Simulation summary

[hybrid DFT (HSE06)] Mg3Be2Se2Te3 [R3m], +2% equibiaxial strain in (0001): strain perpendicular to the (0001) plane = -1.140 %
[hybrid DFT (HSE06)] BiInNa2I6 [R3], +1% equibiaxial strain in (0001): strain perpendicular to the (0001) plane = -1.091 %
[r2SCAN+rVV10] MoTa2Se4Te2 [P3m1], +3% equibiaxial strain in (0001): strain perpendicular to the (0001) plane = -1.056 %
[hybrid DFT (HSE06)] CaRhO6Br [P312], +1.2% biaxial strain in the (0001) plane: strain perpendicular to the (0001) plane = -1.069 %